Computed values

## NaInGeSe4 (#82)
hybrid DFT (HSE06) results
calculated smallest valence-to-conduction band separation at the same k-point: 2.70 eV